Relaxed structures from a DFT study of interstitial H near the interface of amorphous Al2O3 on amorphous SiO2

They can include metastable forms and reference structures, such as a clean host or a free molecule. Learned potentials proposed many of the starting structures, and made any amorphous part.

A periodic cell (Al52HO148Si35, net moment 1 μB), relaxed in r2SCAN:
236
Lattice="11 0 0 0 11 0 0 0 24.3453" pbc="T T T"
Al 2.371 8.426 0.031
Al 5.357 1.008 0.121
Al 2.482 2.903 0.133
O 2.864 6.343 0.198
Si 7.108 7.424 0.246
O 4.173 8.721 0.337
O 1.019 1.955 0.35
Si 8.877 5.16 0.415
O 4.065 2.158 0.496
Al 5.974 4.82 0.59
O 2.358 10.309 0.579
Al 0.844 0.218 0.741
Al 10.494 2.812 0.841
O 7.627 4.355 1.142
O 9.428 1.53 1.179
O 6.045 6.551 1.173
Al 9.838 7.763 1.219
O 8.078 8.315 1.244
O 9.523 6.045 1.65
Al 3.816 10.033 1.589
O 5.132 0.202 1.734
O 1.851 8.014 1.683
O 2.615 3.679 1.765
Al 2.364 6.332 1.925
O 5.413 4.102 2.078
Al 4.153 2.935 2.176
O 10.894 3.546 2.399
O 0.595 10.87 2.496
Al 8.489 1.275 2.57
O 10.501 8.53 2.593
Al 7.401 9.099 2.828
O 7.477 10.843 2.793
O 1.169 5.542 2.936
Al 5.413 6.792 2.91
O 5.788 8.478 2.946
Al 1.236 9.199 2.865
Al 7.11 4.117 3.003
Al 10.296 5.151 2.995
O 7.064 2.276 3.11
Al 1.497 3.69 3.188
O 3.668 6.449 3.171
O 3.046 9.899 3.16
Al 5.914 0.858 3.275
O 4.391 1.98 3.635
O 8.737 4.386 3.694
Al 0.296 0.871 3.92
O 1.622 2.007 3.91
O 6.345 5.624 3.915
O 9.582 1.367 3.967
O 8.38 8.41 4.093
O 10.148 6.271 4.331
Al 10.183 8 4.331
O 2.75 4.078 4.425
O 0.96 8.562 4.505
Al 3.834 10.311 4.669
O 5.529 10.839 4.718
Al 3.014 5.767 4.767
Al 3.13 2.351 4.992
Al 9.39 2.378 5.411
O 10.833 3.35 5.429
Al 9.115 5.184 5.358
O 0.216 10.895 5.456
O 2.971 0.547 5.605
O 3.539 8.822 5.582
Al 6.203 5.955 5.746
O 4.39 5.741 5.812
Al 7.878 8.213 5.802
O 7.976 6.388 6.002
Al 1.86 8.339 5.958
O 8.331 3.63 6.064
O 1.971 6.596 6.097
O 6.095 7.77 6.117
O 9.818 8.357 6.192
O 7.922 10.03 6.158
Al 6.449 0.009 6.296
Al 9.654 10.425 6.455
Al 1.566 0.162 6.585
O 9.47 1.236 6.735
O 6.474 1.642 6.73
O 3.515 2.976 6.684
O 10.278 5.493 6.736
Al 4.709 8.527 6.848
O 6.08 4.605 7
Al 10.939 3.932 7.059
Al 7.071 3.17 7.176
Al 4.326 4.577 7.27
O 1.665 9.522 7.336
O 5.51 10.018 7.386
Al 9.827 6.925 7.638
O 1.232 1.476 7.683
O 1.518 4.251 7.678
Al 1.835 5.961 7.817
Al 2.496 2.838 8.236
O 10.019 10.485 8.21
Al 10.486 1.299 8.345
O 3.527 5.887 8.316
O 10.104 3.092 8.419
O 3.938 8.563 8.442
O 0.482 6.993 8.456
O 8.735 8.102 8.546
H 5.074 0.894 8.64
O 8.754 5.648 8.765
O 7.299 3.295 8.972
O 4.205 3.666 8.976
Al 2.457 9.345 8.973
Al 5.637 9.371 9.121
Al 8.816 9.714 9.247
Al 8.932 3.997 9.4
Al 7.788 6.919 9.443
O 7.162 10.355 9.397
O 5.142 1.084 9.585
O 6.23 7.741 9.594
O 2.587 10.895 9.796
O 1.928 2.743 9.92
Al 5.755 3.584 9.881
Al 3.711 5.36 10.116
O 10.955 0.933 10.156
O 1.769 5.461 10.175
Al 0.716 6.904 10.241
O 1.905 8.259 10.323
Al 6.764 0.843 10.437
O 5.592 5.241 10.444
O 8.44 1.315 10.67
Al 1.673 1.224 10.766
O 9.442 9.885 10.844
Al 4.135 10.804 10.933
O 9.633 4.13 10.977
Si 9.705 0.427 11.147
O 4.01 6.909 11.105
O 10.326 7.29 11.136
O 7.81 6.689 11.177
Al 5.869 6.884 11.243
O 6.105 2.562 11.266
Al 1.556 3.946 11.277
Si 2.958 8.034 11.643
O 3.348 4.144 11.7
O 5.842 0.023 11.77
O 3.131 0.962 11.939
O 3.651 9.408 11.929
Si 9.098 7.096 12.147
O 0.966 2.338 12.164
Si 9.203 4.346 12.521
O 0.915 4.951 12.579
O 10.115 0.678 12.683
O 7.612 4.141 12.666
Si 6.483 3.047 12.786
O 2.018 7.371 12.765
O 6.014 7.721 12.778
O 9.408 5.833 13.094
O 8.587 8.273 13.122
Si 10.816 2.01 13.302
Si 3.68 3.998 13.31
Si 6.099 0.259 13.379
O 6.908 1.667 13.537
O 9.842 3.251 13.487
O 5.271 3.845 13.491
Si 3.232 1.06 13.583
Si 1.641 5.981 13.556
Si 7.084 8.404 13.762
O 3.057 2.631 13.946
O 6.865 10.01 13.992
O 4.659 0.49 14.055
O 3.042 5.279 14.07
O 2.145 0.145 14.344
O 0.194 1.68 14.829
O 0.685 6.418 14.76
O 7.041 7.759 15.244
Si 1.126 0.579 15.534
O 0.312 10.332 16.117
Si 10.989 6.509 16.193
O 9.8 5.428 16.428
O 10.351 7.979 16.437
O 1.926 1.27 16.738
Si 6.861 7.843 16.841
O 5.401 7.257 17.234
Si 10.702 9.337 17.233
O 1.141 6.243 17.284
O 7.071 9.419 17.306
O 8.141 1.194 17.568
O 7.812 6.742 17.551
O 1.69 3.69 17.655
Si 8.846 5.523 17.744
O 8.187 4.023 17.938
O 3.164 8.226 17.876
O 9.448 9.998 17.984
Si 7.962 10.597 18.047
Si 1.891 2.155 18.07
Si 1.858 5.183 18.245
O 3.425 5.616 18.266
Si 4.209 7.049 18.272
O 0.706 8.998 18.441
Si 8.008 2.524 18.559
O 3.308 1.975 18.839
O 9.755 6.048 18.989
Si 2.212 8.953 18.95
O 0.759 1.588 19.117
O 6.523 2.293 19.205
O 2.725 10.449 19.154
O 7.311 10.781 19.536
O 1.113 5.184 19.697
O 9.062 2.415 19.814
O 4.7 7.235 19.826
Si 3.352 0.731 19.878
Si 6.353 0.961 20.135
O 4.856 0.4 20.234
Si 10.676 5.698 20.277
O 2.327 8.108 20.33
Si 0.792 1.331 20.738
Si 3.656 7.514 21.044
O 2.365 1.101 21.135
O 9.713 4.671 21.073
Si 9.624 3.091 21.19
O 10.882 0.115 21.27
O 0.013 6.782 21.397
O 0.154 2.619 21.464
O 6.659 1.376 21.637
O 3.359 6.198 21.921
O 4.303 8.631 22.022
O 9.922 8.93 22.103
O 8.691 2.715 22.451
Si 10.065 10.47 22.529
Si 0.019 7.841 22.6
O 8.6 0.111 22.756
Si 7.733 1.466 22.821
O 1.522 8.356 22.902
O 2.473 4.069 23.247
Si 3.412 5.366 23.301
Si 5.042 9.159 23.325
O 5.121 10.732 23.354
O 6.452 8.372 23.502
O 4.943 4.909 23.6
O 7.989 6.24 23.879
O 10.813 10.499 23.946
O 10.501 7.35 24.055
O 6.887 1.734 24.172
O 9.986 4.182 24.222

A periodic cell (Al52HO148Si35, net moment 1 μB), relaxed in r2SCAN:
236
Lattice="11 0 0 0 11 0 0 0 24.3453" pbc="T T T"
Al 2.378 8.417 0.037
Al 5.359 1.01 0.124
Al 2.48 2.903 0.125
O 2.871 6.344 0.208
O 1.016 1.953 0.339
Si 7.105 7.429 0.252
O 4.178 8.724 0.337
Si 8.87 5.163 0.415
O 4.064 2.16 0.489
Al 5.97 4.83 0.592
O 2.361 10.308 0.568
Al 0.846 0.213 0.729
Al 10.486 2.81 0.827
O 7.621 4.356 1.14
O 9.422 1.525 1.165
O 6.044 6.557 1.183
Al 9.835 7.765 1.231
O 8.075 8.321 1.249
Al 3.813 10.038 1.585
O 5.132 0.201 1.734
O 9.509 6.048 1.651
O 1.861 8.013 1.69
O 2.611 3.683 1.753
Al 2.368 6.331 1.94
O 5.407 4.109 2.078
Al 4.148 2.94 2.168
O 10.881 3.541 2.386
O 0.597 10.858 2.482
Al 8.483 1.276 2.558
O 10.507 8.528 2.601
Al 7.4 9.102 2.835
O 7.474 10.845 2.795
O 1.151 5.538 2.911
Al 5.413 6.793 2.925
Al 1.244 9.191 2.874
Al 7.105 4.116 3.002
Al 10.291 5.149 2.987
O 5.789 8.478 2.959
O 7.061 2.277 3.104
Al 1.486 3.694 3.172
O 3.667 6.445 3.201
O 3.048 9.898 3.155
Al 5.912 0.86 3.28
O 4.388 1.98 3.622
O 8.733 4.386 3.696
Al 0.294 0.865 3.897
O 9.584 1.37 3.949
O 1.617 2.003 3.876
O 6.342 5.616 3.925
O 8.384 8.412 4.096
O 10.146 6.271 4.324
Al 10.189 7.999 4.336
O 2.745 4.077 4.402
O 0.975 8.535 4.513
Al 3.841 10.298 4.665
O 5.528 10.85 4.73
Al 3.043 5.744 4.804
Al 3.111 2.337 4.957
Al 9.409 2.385 5.39
O 10.858 3.353 5.402
Al 9.118 5.195 5.355
O 0.209 10.886 5.431
O 2.956 0.534 5.576
O 3.545 8.807 5.568
Al 6.213 5.936 5.759
Al 7.872 8.212 5.799
O 4.404 5.687 5.863
O 7.983 6.39 6.011
Al 1.873 8.322 5.972
O 8.373 3.638 6.072
O 6.089 7.748 6.09
O 2.018 6.584 6.152
O 9.826 8.358 6.19
O 7.918 10.026 6.167
Al 6.439 0.008 6.322
Al 9.652 10.429 6.443
Al 1.56 0.147 6.56
O 3.469 2.956 6.637
O 9.489 1.242 6.716
O 6.532 1.642 6.737
O 10.29 5.507 6.727
Al 4.709 8.495 6.837
Al 10.95 3.945 7.027
O 6.13 4.584 7.007
Al 7.132 3.16 7.196
Al 4.382 4.458 7.282
O 1.655 9.524 7.328
O 5.509 9.971 7.372
Al 9.856 6.944 7.629
O 1.24 1.455 7.674
O 1.513 4.239 7.686
Al 1.88 5.932 7.87
Al 2.478 2.803 8.198
O 10.028 10.498 8.198
Al 10.493 1.304 8.326
O 10.131 3.098 8.39
O 3.561 5.689 8.415
O 3.881 8.491 8.397
O 0.512 7 8.459
O 8.761 8.119 8.538
O 8.798 5.683 8.785
O 4.406 3.361 8.858
O 7.383 3.343 8.993
Al 2.45 9.34 8.967
H 4.726 1.473 9.073
Al 5.626 9.424 9.108
Al 8.835 9.726 9.241
Al 9.015 4.033 9.392
Al 7.8 6.952 9.43
O 7.184 10.346 9.403
O 5.084 0.755 9.621
O 6.227 7.76 9.563
O 2.543 10.876 9.825
O 1.957 2.76 9.908
Al 5.836 3.67 9.855
O 10.935 0.977 10.149
Al 3.673 5.436 10.244
O 1.744 5.502 10.211
Al 0.695 6.942 10.248
O 1.893 8.283 10.35
Al 6.74 0.801 10.457
O 5.542 5.277 10.457
O 8.408 1.305 10.726
Al 1.672 1.236 10.759
O 9.473 9.891 10.833
O 9.796 4.149 10.946
Al 4.108 10.769 10.972
Si 9.704 0.435 11.15
O 6.043 2.52 11.178
O 7.792 6.719 11.169
O 4.003 6.981 11.153
Al 5.869 6.956 11.231
O 10.309 7.297 11.155
Al 1.508 3.955 11.27
O 3.329 4.184 11.677
Si 2.914 8.078 11.693
O 5.852 10.963 11.802
O 3.144 0.993 11.937
O 3.573 9.45 12.043
O 0.968 2.345 12.16
Si 9.077 7.099 12.157
O 7.645 4.081 12.424
Si 9.242 4.332 12.462
O 0.914 4.926 12.624
O 10.143 0.664 12.685
Si 6.489 3.032 12.681
O 1.972 7.366 12.78
O 6.02 7.773 12.779
O 9.364 5.811 13.08
O 8.589 8.272 13.145
Si 10.819 2.009 13.299
Si 3.708 4.023 13.281
Si 6.109 0.26 13.393
O 5.311 3.882 13.393
O 6.909 1.685 13.483
O 9.811 3.23 13.461
Si 3.25 1.083 13.578
Si 1.643 5.971 13.579
Si 7.087 8.428 13.785
O 3.099 2.662 13.93
O 6.889 10.035 14.042
O 4.673 0.515 14.069
O 3.078 5.303 14.052
O 2.152 0.18 14.337
O 0.201 1.707 14.83
O 0.701 6.389 14.796
O 7.031 7.761 15.257
Si 1.133 0.599 15.531
O 0.314 10.353 16.108
Si 10.995 6.51 16.222
O 9.798 5.438 16.45
O 10.369 7.99 16.439
O 1.943 1.281 16.731
Si 6.855 7.844 16.856
O 5.4 7.242 17.245
Si 10.707 9.356 17.227
O 1.134 6.246 17.325
O 7.06 9.421 17.32
O 8.133 1.2 17.569
O 7.817 6.753 17.568
O 1.675 3.686 17.669
Si 8.843 5.529 17.765
O 8.182 4.029 17.948
O 3.151 8.198 17.866
O 9.443 10.006 17.971
Si 1.891 2.15 18.074
Si 7.957 10.602 18.05
Si 1.853 5.173 18.271
O 3.422 5.598 18.284
Si 4.204 7.034 18.279
O 0.712 9.034 18.439
Si 8.004 2.528 18.564
O 3.302 1.98 18.855
Si 2.221 8.954 18.939
O 9.751 6.044 19.015
O 0.756 1.552 19.101
O 2.777 10.438 19.117
O 6.519 2.3 19.208
O 7.311 10.79 19.542
O 1.107 5.165 19.721
O 9.062 2.413 19.816
O 4.691 7.237 19.831
Si 3.357 0.721 19.877
Si 6.356 0.972 20.145
O 4.86 0.416 20.258
Si 10.67 5.682 20.302
O 2.323 8.121 20.328
Si 0.783 1.311 20.724
Si 3.649 7.523 21.049
O 2.348 1.049 21.127
O 9.7 4.657 21.094
Si 9.639 3.074 21.194
O 10.833 0.13 21.263
O 0.183 2.628 21.431
O 0.019 6.759 21.423
O 6.677 1.398 21.641
O 3.353 6.209 21.927
O 4.304 8.641 22.02
O 9.934 8.917 22.092
O 8.748 2.655 22.471
Si 10.047 10.457 22.527
Si 0.026 7.835 22.611
O 8.567 0.058 22.77
Si 7.743 1.442 22.835
O 1.53 8.347 22.907
O 2.475 4.073 23.242
Si 3.412 5.371 23.304
Si 5.044 9.164 23.325
O 5.127 10.737 23.352
O 6.453 8.374 23.503
O 4.945 4.917 23.598
O 7.982 6.246 23.881
O 10.813 10.501 23.932
O 10.503 7.361 24.068
O 6.893 1.728 24.179
O 9.979 4.189 24.217

A periodic cell (Al52HO148Si35, charge +1), relaxed in r2SCAN:
236
Lattice="11 0 0 0 11 0 0 0 24.3453" pbc="T T T"
Al 2.388 8.387 0.028
Al 5.354 0.999 0.121
Al 2.499 2.905 0.13
O 2.874 6.339 0.187
Si 7.122 7.414 0.233
O 1.048 1.946 0.364
Si 8.902 5.153 0.402
O 4.192 8.696 0.352
O 4.074 2.159 0.505
Al 6.001 4.813 0.572
O 2.374 10.283 0.587
Al 0.873 0.206 0.736
Al 10.519 2.806 0.832
O 7.653 4.346 1.136
O 9.445 1.532 1.17
O 6.066 6.543 1.172
Al 9.848 7.762 1.208
O 8.086 8.307 1.238
O 9.543 6.04 1.642
Al 3.827 10.009 1.59
O 5.133 0.187 1.733
O 1.861 7.983 1.685
O 2.636 3.704 1.764
Al 2.383 6.302 1.921
O 5.439 4.107 2.072
Al 4.171 2.948 2.169
O 10.918 3.541 2.394
Al 8.501 1.262 2.549
O 0.618 10.852 2.491
O 10.51 8.526 2.586
Al 7.409 9.089 2.813
O 7.487 10.833 2.778
Al 5.434 6.771 2.903
Al 1.253 9.18 2.852
Al 7.131 4.106 2.985
Al 10.321 5.147 2.982
O 1.194 5.535 2.966
O 5.802 8.459 2.973
O 7.085 2.267 3.109
Al 5.925 0.856 3.245
Al 1.514 3.677 3.189
O 3.689 6.428 3.173
O 3.067 9.862 3.169
O 4.412 1.986 3.626
O 8.759 4.374 3.685
Al 0.315 0.86 3.897
O 1.649 1.984 3.895
O 6.366 5.612 3.929
O 9.597 1.344 3.953
O 8.384 8.402 4.087
O 10.151 6.271 4.318
Al 10.188 7.998 4.311
O 2.759 4.058 4.437
O 0.969 8.553 4.502
Al 3.862 10.283 4.664
O 5.548 10.847 4.696
Al 3.023 5.748 4.755
Al 3.15 2.33 4.973
Al 9.11 5.193 5.327
Al 9.413 2.378 5.375
O 10.871 3.325 5.395
O 0.237 10.888 5.447
O 3 0.524 5.604
O 3.552 8.815 5.627
O 4.397 5.698 5.814
Al 6.209 5.941 5.754
Al 7.875 8.216 5.788
O 8.355 3.63 6.042
O 7.988 6.393 6.009
Al 1.86 8.326 5.953
O 1.993 6.59 6.116
O 7.955 10.039 6.126
Al 6.495 0.038 6.231
O 6.093 7.739 6.183
O 9.83 8.351 6.184
Al 9.682 10.426 6.424
Al 1.586 0.146 6.564
O 9.481 1.238 6.715
O 3.515 2.944 6.686
O 10.277 5.485 6.714
O 6.492 1.642 6.763
Al 4.714 8.533 6.894
Al 10.967 3.939 7.002
O 6.099 4.595 7.034
Al 7.116 3.168 7.162
Al 4.334 4.539 7.252
O 5.593 10.011 7.305
O 1.685 9.51 7.351
Al 9.813 6.931 7.587
O 1.261 1.446 7.689
O 1.534 4.248 7.66
Al 1.839 5.956 7.829
Al 2.472 2.822 8.218
O 10.085 10.489 8.181
Al 10.5 1.311 8.308
O 3.544 5.866 8.332
O 10.141 3.103 8.364
O 0.461 6.989 8.437
O 8.738 8.124 8.521
O 4.013 8.778 8.568
H 4.662 0.614 8.801
O 8.745 5.69 8.756
O 7.392 3.301 8.963
O 4.264 3.593 8.961
Al 2.406 9.375 9.009
Al 5.757 9.502 9.008
Al 8.918 9.711 9.232
Al 9.015 4.045 9.347
Al 7.77 6.969 9.425
O 7.277 10.392 9.393
O 5.02 0.237 9.616
O 6.232 7.875 9.629
Al 5.848 3.676 9.793
O 1.917 2.746 9.917
O 2.479 10.891 9.922
Al 3.7 5.321 10.125
O 1.739 5.464 10.149
O 10.871 1.002 10.159
Al 0.662 6.885 10.217
O 1.877 8.224 10.305
O 5.61 5.283 10.395
Al 6.763 0.743 10.516
Al 1.575 1.271 10.805
O 9.512 9.866 10.837
O 8.374 1.265 10.907
O 9.832 4.149 10.89
O 5.939 2.411 11.051
O 3.995 6.856 11.108
Al 3.971 10.847 11.11
Si 9.704 0.404 11.206
O 7.777 6.709 11.152
Al 5.858 6.927 11.238
O 10.303 7.25 11.164
Al 1.479 3.981 11.262
Si 2.93 7.972 11.607
O 3.301 4.15 11.661
O 3.72 9.312 11.81
O 5.763 10.938 11.802
O 3.038 0.986 12.055
O 0.93 2.391 12.181
O 7.607 3.982 12.184
Si 9.058 7.055 12.152
Si 9.193 4.279 12.38
Si 6.438 2.983 12.56
O 0.899 4.982 12.597
O 10.235 0.601 12.715
O 2.004 7.401 12.775
O 6.006 7.74 12.783
O 9.273 5.734 13.051
O 8.583 8.235 13.136
Si 10.794 2.008 13.321
O 5.309 3.881 13.28
Si 3.698 4.041 13.257
Si 6.067 0.231 13.401
O 6.84 1.668 13.413
O 9.704 3.165 13.397
Si 1.639 6.004 13.571
Si 3.213 1.115 13.698
Si 7.083 8.397 13.782
O 3.125 2.699 13.989
O 3.078 5.325 14.021
O 6.887 10.017 13.998
O 4.637 0.472 14.093
O 2.122 0.218 14.452
O 0.68 6.429 14.77
O 0.173 1.769 14.858
O 7.034 7.761 15.257
Si 1.058 0.646 15.611
O 0.218 10.397 16.136
Si 10.978 6.538 16.209
O 9.797 5.447 16.432
O 10.336 8.011 16.424
O 1.849 1.314 16.82
Si 6.863 7.857 16.86
O 5.396 7.29 17.234
O 1.137 6.296 17.293
O 7.077 9.435 17.305
Si 10.675 9.355 17.254
O 8.148 1.198 17.604
O 7.804 6.743 17.556
O 1.714 3.75 17.657
Si 8.841 5.527 17.753
O 3.203 8.329 17.908
O 8.192 4.024 17.952
O 9.434 9.984 18.049
Si 1.875 2.23 18.134
Si 7.955 10.602 18.083
Si 1.862 5.241 18.257
O 3.419 5.692 18.272
Si 4.215 7.116 18.289
O 0.716 9.006 18.42
Si 8.005 2.531 18.593
O 3.302 2.014 18.868
O 9.757 6.063 18.985
Si 2.205 9 18.98
O 0.745 1.721 19.204
O 6.518 2.298 19.231
O 2.632 10.513 19.247
O 7.284 10.78 19.56
O 1.116 5.215 19.705
O 4.717 7.274 19.84
Si 3.33 0.784 19.928
O 9.049 2.432 19.856
O 4.832 0.405 20.238
Si 6.331 0.964 20.158
Si 10.675 5.726 20.278
O 2.325 8.11 20.331
Si 0.792 1.39 20.811
Si 3.655 7.52 21.049
O 9.724 4.7 21.08
O 2.376 1.21 21.195
Si 9.581 3.13 21.233
O 10.956 0.1 21.282
O 0.002 6.828 21.378
O 0.076 2.604 21.593
O 6.624 1.358 21.669
O 3.365 6.192 21.909
O 4.284 8.628 22.045
O 9.906 8.959 22.123
O 8.574 2.831 22.459
Si 10.092 10.5 22.532
Si 0.011 7.865 22.598
O 8.66 0.213 22.731
Si 7.715 1.511 22.831
O 1.518 8.361 22.91
O 2.484 4.065 23.24
Si 3.424 5.36 23.288
Si 5.047 9.147 23.335
O 5.116 10.719 23.365
O 6.463 8.364 23.494
O 4.954 4.905 23.597
O 7.998 6.226 23.871
O 10.495 7.343 24.043
O 10.819 10.5 23.961
O 6.885 1.727 24.201
O 10.018 4.179 24.217

A periodic cell (Al52HO148Si35, charge -1), relaxed in r2SCAN:
236
Lattice="11 0 0 0 11 0 0 0 24.3453" pbc="T T T"
Al 2.373 8.451 0.029
Al 5.347 1.012 0.128
Al 2.484 2.917 0.134
O 2.865 6.349 0.189
Si 7.118 7.436 0.246
O 1.022 1.965 0.345
O 4.18 8.719 0.332
Si 8.88 5.168 0.405
O 4.06 2.165 0.497
Al 5.975 4.831 0.587
O 2.384 10.323 0.57
Al 0.87 0.228 0.746
Al 10.495 2.821 0.837
O 7.629 4.364 1.126
O 9.416 1.548 1.163
O 6.052 6.561 1.164
Al 9.844 7.774 1.23
O 8.086 8.328 1.241
O 9.529 6.053 1.635
Al 3.838 10.025 1.6
O 5.14 0.208 1.735
O 1.86 8.031 1.677
O 2.617 3.699 1.756
Al 2.368 6.346 1.92
O 5.415 4.107 2.068
Al 4.149 2.95 2.181
O 10.898 3.56 2.385
O 0.608 10.881 2.491
Al 8.496 1.291 2.569
O 10.513 8.543 2.596
Al 7.406 9.116 2.835
O 7.486 10.858 2.789
O 1.166 5.556 2.913
Al 5.416 6.813 2.908
O 5.784 8.503 2.904
Al 1.249 9.208 2.877
Al 7.114 4.131 3.001
Al 10.298 5.164 2.987
O 7.069 2.291 3.104
Al 1.498 3.707 3.186
O 3.673 6.463 3.158
O 3.051 9.917 3.156
Al 5.919 0.874 3.283
O 4.396 1.992 3.631
O 8.743 4.407 3.674
Al 0.312 0.88 3.923
O 1.631 2.023 3.889
O 6.349 5.636 3.894
O 9.6 1.388 3.952
O 8.384 8.413 4.085
O 10.154 6.287 4.317
Al 10.197 8.016 4.344
O 2.761 4.096 4.406
O 0.977 8.571 4.511
Al 3.837 10.327 4.673
O 5.533 10.855 4.716
Al 3.024 5.784 4.768
Al 3.131 2.364 4.996
Al 9.413 2.392 5.405
O 10.85 3.376 5.409
Al 9.131 5.2 5.354
O 0.221 10.911 5.45
O 3.559 8.823 5.541
O 2.959 0.56 5.591
Al 6.209 5.96 5.735
O 4.398 5.762 5.803
Al 7.895 8.219 5.807
O 8.347 3.644 6.034
O 7.979 6.386 5.991
Al 1.891 8.354 5.969
O 1.974 6.603 6.076
O 6.11 7.782 6.054
O 7.928 10.044 6.142
O 9.826 8.372 6.179
Al 6.444 -0.001 6.314
Al 9.657 10.444 6.458
Al 1.569 0.168 6.599
O 9.484 1.259 6.726
O 6.512 1.649 6.718
O 3.518 2.984 6.67
O 10.298 5.513 6.721
Al 4.733 8.523 6.819
O 6.072 4.587 6.956
Al 10.958 3.948 7.052
Al 7.112 3.192 7.177
Al 4.323 4.582 7.271
O 1.663 9.534 7.33
O 5.493 10.011 7.384
O 1.232 1.493 7.678
O 1.533 4.261 7.674
Al 9.852 6.926 7.669
Al 1.859 5.974 7.799
O 9.999 10.508 8.208
Al 2.508 2.846 8.259
O 3.531 5.881 8.308
O 3.867 8.453 8.317
Al 10.49 1.319 8.36
H 5.662 1.36 8.358
O 10.121 3.121 8.41
O 0.513 6.989 8.463
O 8.722 8.126 8.505
O 8.825 5.708 8.767
O 7.36 3.408 8.938
O 4.127 3.682 8.978
Al 2.502 9.315 8.98
Al 5.514 9.41 9.198
Al 8.782 9.729 9.235
O 5.57 1.561 9.304
Al 8.955 4.049 9.392
Al 7.773 6.945 9.41
O 7.133 10.337 9.405
O 6.199 7.72 9.572
Al 5.74 3.415 9.839
O 1.92 2.695 9.937
O 2.463 10.832 9.852
Al 3.732 5.299 10.1
O 10.908 0.963 10.163
O 1.775 5.411 10.207
Al 0.748 6.871 10.253
O 1.952 8.206 10.339
Al 6.737 0.808 10.448
O 5.584 5.152 10.411
O 8.4 1.292 10.726
Al 1.661 1.167 10.781
O 9.44 9.867 10.824
O 9.588 4.108 10.993
Al 4.082 10.528 11.034
O 7.818 6.66 11.142
O 4.015 6.842 11.133
O 10.337 7.26 11.118
Si 9.679 0.41 11.151
Al 5.868 6.813 11.204
Al 1.568 3.888 11.29
O 6.082 2.571 11.354
O 3.341 4.087 11.744
Si 2.943 7.937 11.692
O 5.81 0.034 11.799
O 3.131 0.853 11.96
Si 9.101 7.064 12.117
O 0.975 2.271 12.185
O 3.55 9.292 12.186
Si 9.182 4.318 12.54
O 0.869 4.83 12.61
O 10.108 0.628 12.693
O 1.942 7.229 12.73
O 6.03 7.672 12.747
O 7.597 4.144 12.768
Si 6.462 3.049 12.851
O 9.412 5.816 13.085
O 8.594 8.244 13.096
Si 10.805 1.966 13.3
Si 3.664 3.938 13.347
Si 6.095 0.254 13.401
O 9.827 3.203 13.485
Si 3.235 0.984 13.593
O 6.883 1.665 13.616
O 5.251 3.841 13.58
Si 1.587 5.875 13.566
Si 7.086 8.38 13.72
O 3.059 2.554 13.964
O 6.873 9.985 13.97
O 4.656 0.428 14.104
O 2.979 5.194 14.122
O 2.143 0.095 14.39
O 0.176 1.645 14.836
O 0.64 6.361 14.765
O 7.043 7.744 15.22
Si 1.116 0.56 15.546
Si 10.959 6.495 16.192
O 0.306 10.318 16.153
O 10.323 7.967 16.44
O 9.774 5.414 16.453
O 1.892 1.271 16.761
Si 6.847 7.845 16.807
O 5.377 7.283 17.21
Si 10.683 9.318 17.246
O 1.117 6.259 17.288
O 7.062 9.421 17.279
O 8.133 1.193 17.578
O 7.777 6.742 17.55
O 1.701 3.711 17.655
Si 8.814 5.53 17.757
O 3.16 8.276 17.889
O 8.158 4.029 17.966
O 9.43 9.984 17.999
Si 7.947 10.589 18.037
Si 1.882 2.174 18.073
Si 1.845 5.206 18.243
O 3.406 5.657 18.271
Si 4.199 7.085 18.264
O 0.678 8.965 18.462
Si 7.992 2.521 18.569
O 3.303 1.979 18.835
O 9.723 6.072 18.999
Si 2.185 8.963 18.969
O 0.751 1.648 19.144
O 6.509 2.281 19.216
O 2.651 10.471 19.204
O 7.283 10.761 19.523
O 1.091 5.198 19.692
O 9.049 2.416 19.823
O 4.706 7.259 19.816
Si 3.331 0.749 19.89
Si 6.335 0.94 20.132
O 4.833 0.386 20.225
Si 10.657 5.718 20.276
O 2.326 8.101 20.336
Si 0.79 1.367 20.758
Si 3.665 7.52 21.041
O 9.699 4.685 21.068
O 2.368 1.163 21.153
Si 9.595 3.109 21.197
O 10.915 0.118 21.269
O -0.001 6.797 21.4
O 0.114 2.623 21.507
O 6.648 1.334 21.637
O 3.373 6.2 21.911
O 4.312 8.636 22.018
O 9.927 8.953 22.107
O 8.624 2.765 22.438
Si 10.089 10.493 22.533
Si 0.021 7.859 22.604
O 8.636 0.158 22.752
Si 7.72 1.48 22.819
O 1.528 8.367 22.896
O 2.48 4.074 23.236
Si 3.417 5.373 23.298
Si 5.047 9.164 23.326
O 5.117 10.737 23.355
O 6.463 8.385 23.499
O 4.949 4.917 23.593
O 7.999 6.256 23.869
O 10.839 10.515 23.946
O 10.508 7.376 24.06
O 6.873 1.739 24.166
O 9.986 4.188 24.206
